Q: What does optB86b-vdW give for Mg$_2$Hf$_4$CN (No. 164) (on the lattice of Mg2Ti4CN)?
A: The density of electronic states g(E) within roughly 0.2 eV on either side of the Fermi level is 0.713 states/eV per atom.

Q: What does DFT-PBEsol give for RuCo$_2$GeSi$_2$ (No. 99)?
A: The density of electronic states g(E) within roughly 0.2 eV on either side of the Fermi level is 0.654 states/eV per atom, the spin polarisation of the electronic states near the Fermi level is -28.91 %, the Voigt–Reuss–Hill shear modulus is 49.80 GPa, the Young's modulus (Voigt–Reuss–Hill average) is 138.2 GPa, the c$_{11}$ is 306.9 GPa and the c$_{12}$ is 197.2 GPa.

Q: What does r2SCAN+SOC give for Ba$_2$Mg$_3$In (No. 166)?
A: The density of electronic states g(E) within roughly 0.2 eV on either side of the Fermi level is 0.801 states/eV per atom.

Q: What does DFT (LDA) give for MgHfAuZn (No. 216)?
A: The density of electronic states g(E) within roughly 0.2 eV on either side of the Fermi level is 0.357 states/eV per atom, the mean Fermi velocity ⟨v$_F$⟩ is 6.706 10⁵ m/s, the Voigt–Reuss–Hill shear modulus is 54.99 GPa, the Young's modulus (Voigt–Reuss–Hill average) is 145.3 GPa, the c$_{11}$ is 172.6 GPa and the c$_{12}$ is 117.1 GPa.

Task: estimate the revTPSS result for IrPd (P-6m2).
Answer: density of electronic states g(E) within roughly 0.2 eV on either side of the Fermi level 1.748 states/eV per atom and mean Fermi velocity ⟨v$_F$⟩ 2.904 10⁵ m/s

Task: estimate the DFT (LDA) result for Sn2C (Fm-3m).
Answer: density of electronic states g(E) within roughly 0.2 eV on either side of the Fermi level 0.289 states/eV per atom and mean Fermi velocity ⟨v$_F$⟩ 7.974 10⁵ m/s

Q: What does HISS give for W2RuCu (Cmmm)?
A: The density of electronic states g(E) within roughly 0.2 eV on either side of the Fermi level is 0.360 states/eV per atom.

Task: estimate the DFT-HSE06 result for orthorhombic Nb₂WCN₂ (Amm2) (shear strain of +3% between the [010] and [001] directions).
Answer: density of electronic states g(E) within roughly 0.2 eV on either side of the Fermi level 0.080 states/eV per atom, E(ε) − E(0) 6.921 meV/atom and stress in shear 6.989 GPa

Q: What does r2SCAN+D3(BJ) give for NbTa$_2$MoB$_4$ (No. 38)?
A: The density of electronic states g(E) within roughly 0.2 eV on either side of the Fermi level is 0.289 states/eV per atom.

Task: estimate the v2-sregTM result for Rh$_4$Pt (No. 87).
Answer: density of electronic states g(E) within roughly 0.2 eV on either side of the Fermi level 1.440 states/eV per atom

Q: What does OFR2 give for Sn$_2$GeSi$_5$ (No. 156) (+1.6% biaxial strain in the (0001) plane)?
A: The density of electronic states g(E) within roughly 0.2 eV on either side of the Fermi level is 0.061 states/eV per atom, the E(ε) − E(0) is 5.362 meV/atom and the mean in-plane stress (negative in compression) is 2.528 GPa.

Q: What does MS1 give for Lu$_4$S (No. 166)?
A: The density of electronic states g(E) within roughly 0.2 eV on either side of the Fermi level is 1.073 states/eV per atom.

Q: What does DFT-PBEsol give for Ca$_2$HfZrAs$_4$ (No. 10)?
A: The density of electronic states g(E) within roughly 0.2 eV on either side of the Fermi level is 0.157 states/eV per atom, the Voigt–Reuss–Hill shear modulus is 49.13 GPa, the Young's modulus (Voigt–Reuss–Hill average) is 121.8 GPa, the isotropic Poisson ratio (VRH) is 0.240, the polycrystalline longitudinal sound velocity is 4.849 km/s and the transverse elastic wave velocity in the polycrystal is 2.837 km/s.

Q: What does r2SCAN+D3(BJ) give for Ag$_2$AuCu (No. 123)?
A: The density of electronic states g(E) within roughly 0.2 eV on either side of the Fermi level is 0.251 states/eV per atom and the mean Fermi velocity ⟨v$_F$⟩ is 10.57 10⁵ m/s.

Task: estimate the v2-sregTM result for WTlOBr4 (C2/m).
Answer: density of electronic states g(E) within roughly 0.2 eV on either side of the Fermi level 0.884 states/eV per atom

Task: estimate the WC result for MgAuZn (Pm) (on the lattice of MgRhZn).
Answer: density of electronic states g(E) within roughly 0.2 eV on either side of the Fermi level 0.226 states/eV per atom

Task: estimate the DFT-PBEsol result for YPd$_2$Zn (No. 225).
Answer: density of electronic states g(E) within roughly 0.2 eV on either side of the Fermi level 0.551 states/eV per atom, mean Fermi velocity ⟨v$_F$⟩ 6.732 10⁵ m/s, polarization-averaged intraband plasma energy 6.592 eV and ⟨ρλ⟩ (orientational average) 8.567 10⁻¹⁶ Ω m²

Task: estimate the DFT-HSE06 result for Er$_2$ScInO (No. 123).
Answer: density of electronic states g(E) within roughly 0.2 eV on either side of the Fermi level 0.560 states/eV per atom, spin polarisation of the electronic states near the Fermi level -4.70 % and maximum spin magnetic moment on a single atom 3.032 μB

Task: estimate the DFT-HSE06 result for Al$_2$Ir (No. 12).
Answer: density of electronic states g(E) within roughly 0.2 eV on either side of the Fermi level 0.283 states/eV per atom

Task: estimate the DFT-HSE06 result for CaVB$_4$ (No. 191) (on the lattice of CaNbB4).
Answer: density of electronic states g(E) within roughly 0.2 eV on either side of the Fermi level 0.373 states/eV per atom

Q: What does AM05 give for MgLuScIn (F-43m)?
A: The density of electronic states g(E) within roughly 0.2 eV on either side of the Fermi level is 0.751 states/eV per atom and the mean Fermi velocity ⟨v$_F$⟩ is 3.030 10⁵ m/s.

Q: What does DFT-r2SCAN give for W4Nb3Mo (Cm) (+0.75% biaxial strain in the (001) plane)?
A: The density of electronic states g(E) within roughly 0.2 eV on either side of the Fermi level is 0.474 states/eV per atom, the E(ε) − E(0) is 2.266 meV/atom and the mean in-plane stress (negative in compression) is 2.886 GPa.

Q: What does AM05 give for CdZnSn (No. 186) (on the lattice of MgZnSn)?
A: The density of electronic states g(E) within roughly 0.2 eV on either side of the Fermi level is 0.340 states/eV per atom.

Task: estimate the DFT-PBEsol result for MgZr$_2$Au$_3$ (No. 123) (on the lattice of MgTi2Au3).
Answer: density of electronic states g(E) within roughly 0.2 eV on either side of the Fermi level 0.663 states/eV per atom

Q: What does r2SCAN+SOC give for V$_3$Zn (No. 123)?
A: The density of electronic states g(E) within roughly 0.2 eV on either side of the Fermi level is 0.881 states/eV per atom and the mean Fermi velocity ⟨v$_F$⟩ is 2.755 10⁵ m/s.

Task: estimate the SOGGA result for ScHfRuPt (No. 216).
Answer: density of electronic states g(E) within roughly 0.2 eV on either side of the Fermi level 0.714 states/eV per atom and mean Fermi velocity ⟨v$_F$⟩ 4.681 10⁵ m/s

Q: What does DFT-r2SCAN give for Ag$_4$SnSb (No. 123) (+1.5% biaxial strain in the (110) plane)?
A: The density of electronic states g(E) within roughly 0.2 eV on either side of the Fermi level is 0.338 states/eV per atom and the mean in-plane stress (negative in compression) is 1.116 GPa.

Q: What does HSEsol give for TiCu$_4$Al (No. 216)?
A: The density of electronic states g(E) within roughly 0.2 eV on either side of the Fermi level is 0.572 states/eV per atom.

Q: What does DFT-HSE06 give for MgSc$_2$Pd$_3$ (No. 123)?
A: The density of electronic states g(E) within roughly 0.2 eV on either side of the Fermi level is 0.469 states/eV per atom.

Task: estimate the MS0 result for Ti$_2$MoAlN$_2$ (No. 44).
Answer: density of electronic states g(E) within roughly 0.2 eV on either side of the Fermi level 0.626 states/eV per atom

Task: estimate the DFT-HSE06 result for Co3Ag2Ru3 (P3m1) (remark: not the ground state).
Answer: density of electronic states g(E) within roughly 0.2 eV on either side of the Fermi level 0.450 states/eV per atom, spin polarisation of the electronic states near the Fermi level -26.54 % and maximum spin magnetic moment on a single atom 2.349 μB

Q: What does LDA (VWN) give for Mg4RhCu (I422)?
A: The density of electronic states g(E) within roughly 0.2 eV on either side of the Fermi level is 0.243 states/eV per atom.